With detailed balance with unit sticking on optB88-vdW//rev-vdW-DF2, we obtain for Rh(MeCp)(chd) adsorbed on Rh(100) (chd: 1,3-cyclohexadiene) (remark: the same calculation in rev-vdW-DF2 missed its lab check on binding energies; an adsorbed state has a lower form, perhaps behind a barrier) a log10 of the desorption rate constant in s⁻¹ at 200 °C of -1.1, a log10 of the desorption rate constant in s⁻¹ at 300 °C of 2.1 and a log10 of the desorption rate constant in s⁻¹ at 400 °C of 4.3.
With optB88-vdW//rev-vdW-DF2, we obtain for SiH3SiH2 adsorbed on Si-terminated tetragonal MoSi2(112) precovered with 2.4 (CH3)3CN per nm² (1.65 nm² cell) (remark: the same calculation in rev-vdW-DF2 missed its lab check on clean surfaces) a formation energy relative to SiH4(g) and H2(g) of -0.49 eV.
Calculations on the band of the antisymmetric Hf-O stretch of O bonded to three Hf and Si (mixed with the skeletal bend at Si bonded to three Cl and two O; one mode per cell) at the reacting site after the step O-H* + SiCl4 → O-SiCl3* + HCl on OH-covered monoclinic HfO2(-111) (2.3 terminal OH nm⁻², 2.3 bridging OH nm⁻²) (1.3 nm² cell) with rev-vdW-DF2 (remark: the product may have lower forms) yield an average bond length for the stretching mode of 2.296 Å.
With optB88-vdW//rev-vdW-DF2, we obtain for the elementary step SiBr2(CH3)2* + * → SiBr2CH3* + CH3* on W(110) (remark: not checked against measurements) a reaction energy with each species adsorbed separately of -1.44 eV.
Calculations on an unsupported 6-cation-layer (010) slab cleaved from ferroelectric o-HfO2 (Pca21) (polar axis c, 2×1 cell, bare, doped with 1 La for Hf and 1 interstitial H per 53 Å² cell, dopants in the outermost cation layer at the face with the higher vacuum level before doping) with r2SCAN+rVV10 (remark: not checked against measurements) yield a ΔE_sol (host + hexagonal La2O3 + H2O → doped host + monoclinic HfO2) of -2.517 eV per La and a doping-induced change in the vacuum-level step (face with the higher undoped vacuum level minus face with the lower) of -1.95 eV.
Calculations on an N atom (in H3N2; bonded to 2 H and N, and to Ga of the surface; donating an H bond to N) of the adsorbed product of the step N2H4 → NHNH2* + H* (N2H4 dissociates at a bond to H) on clean GaN(10-10) slab (coverage 1.01 per nm²) with r2SCAN on r2SCAN+rVV10 geometries (remark: the product may have lower forms) yield a N Bader charge (ground state) of -0.90 e, a N Bader charge (core-hole state, incl. hole charge) of -1.04 e and a Bader electrons gained by the adsorbate upon core-hole creation (overestimates the charge transfer) of 0.33.
With harmonic transition-state theory on r2SCAN+rVV10//rev-vdW-DF2, we obtain for formation of cyclo[C(CCH2)CCHCHCH]* and H* from cyclo[C(CCH2)CHCHCHCH]* on the CoSi2(110) facet with Co/Si termination (remark: the same calculation in rev-vdW-DF2 missed its lab check on barriers) a lg(k_fwd/s⁻¹) at 200 °C of 7.6, a lg(k_fwd/s⁻¹) at 300 °C of 8.8, a lg(k_fwd/s⁻¹) at 400 °C of 9.6, a log10 of the site-normalized backward rate constant in s⁻¹ at unit coverages, 300 °C of 6.2 and a reactive sticking coefficient at 300 °C (log10) of 0.0.
With r2SCAN meta-GGA, we obtain for a vacancy–calcium defect pair (V_N–Ca_Al) in wurtzite AlN (P63mc, hexagonal) (net spin 1 μB at charge -1 and 0 μB at charge -2) a mass-weighted atomic displacement between the relaxed -1 and -2 charge states of 1.32 amu^½ Å and a peak atomic displacement for the -1/-2 charge-state pair of 0.11 Å.